Computed values

PBEsol ΔSCF on r²SCAN geometries predicts that the complex formed by a scandium atom occupying a zirconium lattice site and a tantalum atom occupying a zirconium lattice site in monoclinic zirconium(IV) oxide (charge 0, atom: O with 1 Ta at 2.04 Å, 2 Zr at 2.16 to 2.27 Å and 1 Sc at 2.39 Å, 2.0 Å from the defect) (remark: such values missed their lab check) has a core-level O 1s binding-energy shift (relative to the same site in the perfect crystal) of 0.04 eV and a core-level O 1s binding-energy shift (relative to the mean over O's sites in the perfect crystal) of 0.26 eV.
LAK on r²SCAN geometries gives an O atom (bonded to 1 In and 2 Ga; 3.11 Å from the defect) at an O vacancy (charge 0; the missing O was bonded to 2 In and 1 Ga; nearest metals Ga at 1.6 Å, In at 1.9 Å, In at 2.6 Å, Ga at 3.1 Å and In at 3.6 Å) in amorphous indium-gallium oxide (2:1 In:Ga) (remark: such values missed their lab check; a learned potential made the glass) a quadrupole coupling C_Q of ¹⁷O of 4.34 MHz.
PBEsol on r²SCAN+rVV10 geometries predicts that a polar Pca2_1 Hf0.5Zr0.5O2(001) slab between the O faces of two RuO2(100) electrodes shorted together (8 cation planes thick, ordered alloy, rutile RuO2 strained to fit the film, abrupt single-domain model, polarization counted from cubic fluorite, with 1 O removed for each outermost cation at its top interface, polarized away from the top interface) (remark: not checked against measurements; an electrode reconstructed; an energy is sensitive to spin; the reference film became distorted at an interface; includes any change in the interface's reconstruction) has an energy change from the stoichiometric interface (relative to O2 at 0 K, uncorrected) of 2.73 eV per O removed.
DFT (PBEsol) predicts that non-polar orthorhombic (Pbcn) Hf0.5Zr0.5O2 with Mg on 6.25% of the cation sites and W on 6.25% of the cation sites (stress-free, one quasi-random Hf14Zr14Mg2W2O64 cell) (remark: not checked against measurements) has a shortest edge of the pseudocubic cell of 4.912 Å, a middle edge of the pseudocubic cell of 5.188 Å and a longest edge of the pseudocubic cell of 5.693 Å.
DFT (PBEsol) predicts that Sn_i diffusion in zinc-blende gallium monophosphide (path: the lowest for long-range travel, charge +2) (remark: a rival form or path lies close; not checked against measurements) has a lowest principal value of the saddle's elastic dipole less the ground state's orientation average (positive if it expands the crystal) of -3.8 eV, a middle principal value of the saddle's elastic dipole less the ground state's orientation average (positive if it expands the crystal) of -1.8 eV and a highest principal value of the saddle's elastic dipole less the ground state's orientation average (positive if it expands the crystal) of 2.9 eV.
RPBE//rev-vdW-DF2 predicts that the reaction Ti(CH3)Cl3* → TiCl3* + CH3* on Al-terminated Al3Ti(110) precovered with 17.1 Al per nm² (1.4 nm² cell) (remark: the path may rise further; only an estimate, as no saddle converged) has an energy of the transition state relative to the gas-phase reactant of 0.50 eV.
rev-vdW-DF2 on r²SCAN+rVV10 geometries gives the reaction Ta-N + H2 → Ta-H + H-N of one molecule with one Ta-N bond in amorphous-phase Ta3N5 (lowest found in a search over such bonds) (remark: the same calculation in r2SCAN+rVV10 missed its lab check on reaction energies; a learned potential made the glass; the search is unsure in glasses with a metal; the attacked bond doesn't fully break) a reaction energy (from the free gas and the empty glass, negative if favourable) of -0.26 eV.
B3LYP-D4/C-PCM gives the second intermediate in the aqueous cleavage of the Si-N bond of Si(NH2)2(OH)-NHSiH3 (a cluster model of silicon nitride) by water (4 further explicit waters, in pure water, associative path; at this point: adduct) a Si-N distance (bond to the leaving group) of 1.742 Å.
r²SCAN+rVV10 gives the etch step (*Ge)SiH2(OH) → *GeH + SiH(OH)(g) (SiH(OH) leaving) on Ge(111), with one H on each top Ge atom (1.25 nm² cell) (remark: the saddle covers only part of the step) a zero-point correction to the activation barrier of -0.09 eV.
DFT (r2SCAN) gives S added to a Si dangling bond backed by two C and one N, near the interface between nitrided SiO2 and the (11-20) face of 4H-SiC (0.7 Å into the 4H-SiC from interface 2) (remark: one site in one model; the site was built around H, so may be tight; a lower structure may be missing; not checked against measurements) a binding energy (positive if bound) relative to a free S atom (charge +1 before and after) of 1.87 eV, a binding energy (positive if bound) relative to a free S atom (charge 0 before and after) of 3.04 eV, a binding energy (positive if bound) relative to a free S atom (charge -1 before and after) of 4.38 eV, a binding energy (positive if bound) relative to a free S atom (Fermi level at the VBM of 4H-SiC) of 2.11 eV, a binding energy (positive if bound) relative to a free S atom (Fermi level at mid-gap of 4H-SiC) of 3.31 eV and a binding energy (positive if bound) relative to a free S atom (Fermi level at the CBM of 4H-SiC) of 4.38 eV.
PBE0-D3(BJ)/SMD//B3LYP-D4 gives the aqueous cleavage of the Ti-N bond of Ti(OH)3-NHTi(OH)3 (a cluster model of the oxidised surface of a nitride of Ti) by water (helped by NH3) (3 further explicit waters, etchant at 1 mol/L, hydrolysis) (remark: this method missed its lab check; the metal has fewer neighbors than in many solids, so may react far more easily than its film; the metal may hold too few waters; ωB97M-V's barriers on metals are below measured ones; forms with a further bridge, which can be much lower, were left out) a Gibbs energy barrier at 25 °C (largest rise from the reactants or any minimum reached first) of 21.7 kJ/mol and a log10 of the Eyring rate per bond in s⁻¹ (25 °C, 1 mol/L of etchant) of 9.0.
PBEsol ΔSCF on r²SCAN+rVV10 geometries predicts that a surface Ta atom (bonded to H and 10 Ta, and to C and Al of the adsorbate; 0.1 Å above the adsorbate-free surface's top heavy atom) beside reacted AlMe2Cl (split into C2H5Al (on Ta), H (on Ta) and Cl (on Ta)) on pristine tantalum (110) substrate (coverage 0.81 per nm²) (remark: its lab check passed, but had no case like this; other products may be lower) has a core-level Ta 4f7/2 binding energy (from the Fermi level, calibrated to one measured line) of 22.12 eV and a core-level Ta 4f7/2 binding-energy shift (relative to the substrate's own line) of 0.55 eV.